Simulation summary

We ran r2SCAN+U+rVV10 on α-oxovanadium(IV) sulfate and found that its total magnetic moment per atom is 0.1 μ_B/atom. When U2O2Se in P-3m1 is calculated with DFT-r2SCAN, the total magnetic moment per atom is 0.0 μ_B/atom. We ran DFT-r2SCAN on NaBaRu2O8 in C2/m and found that its total magnetic moment per atom is 0.0 μ_B/atom. When Mg₂Mn₃O₈ in #31 is calculated with r2SCAN+U, the total magnetic moment per atom is 0.7 μ_B/atom. When Ta₂FeNi in #38 is calculated with DFT-r2SCAN, the total magnetic moment per atom is 0.0 μ_B/atom. When Rb₂CaIrO₆ in #225 is calculated with DFT-r2SCAN, the total magnetic moment per atom is 0.1 μ_B/atom. When K₂SrCu₃F₁₂ in #166 is calculated with DFT-r2SCAN, the total magnetic moment per atom is 0.0 μ_B/atom. When Cr₃Zn₂N in #213 is calculated with DFT-r2SCAN, the total magnetic moment per atom is 0.5 μ_B/atom. When LaMnAuGe2 in I-4m2 is calculated with DFT-r2SCAN, the total magnetic moment per atom is 0.8 μ_B/atom. When La₆Pt₄Sn in #63 is calculated with DFT-r2SCAN, the total magnetic moment per atom is 0.1 μ_B/atom. We ran DFT-r2SCAN on Nb₂MnRu in #123 and found that its total magnetic moment per atom is 0.0 μ_B/atom. When Sc₆RhIn₂ in #189 is calculated with DFT-r2SCAN, the total magnetic moment per atom is 0.3 μ_B/atom.